First-principles data

DFT (r2SCAN) predicts that triclinic Ag₂Zn₆Ga₃ (P1̄, No. 2) has a mean Bader charge on silver atoms of -0.30 e, a mean Bader charge on zinc atoms of 0.11 e and a mean Bader charge on gallium atoms of -0.01 e.
DFT (r2SCAN) predicts that Ca4CrCo2C5 (C2/m) has a density ρ of 3.34 g cm⁻³.
r²SCAN+rVV10 shifted to the HSE06 gap predicts that Rb2Hg3Cl8 (C2/m) has a refractive index at 589 nm in a direction 29° from the a axis of 1.71, an index of refraction along b at a wavelength of 589 nm of 1.78 and a principal refractive index at 589 nm (axis inclined 46° to c) of 1.91.
DFT (r2SCAN) predicts that triclinic BaAuF₆ (P1̄, No. 2) has a calculated Eg (direct) of 1.29 eV and a calculated SOC-corrected band gap of 1.17 eV.
DFT (r2SCAN) gives monoclinic Y₆C₃SeS₂ (C2/m, No. 12) a hull distance of 5 meV per atom, an atomisation energy per atom of 6.16 eV/atom and a density ρ of 5.07 g cm⁻³.
DFT (r2SCAN) gives orthorhombic Pd₆Au₅In (Immm, No. 71) an interband contribution to ε2 at 3 eV of 9.6 and an interband contribution to ε2 at 5 eV of 5.0.
DFT (r2SCAN) gives trigonal HgVAsO₆ (P312, No. 149) a m*_DOS (electrons) of 1.4 m_0, an effective density of states in the conduction band at room temperature of 4e+19 cm⁻³, an energy of the next conduction band above the lowest one of 0.78 eV, an effective hole mass of 1.0 m_0, a hole density-of-states effective mass of 1.6 m_0 and a VB effective density of states at room temperature of 5.3e+19 cm⁻³.
hybrid DFT (HSE06) predicts that monoclinic BaMgCoF₆ (C2/c, No. 15) has a calculated Eg (direct) of 5.15 eV.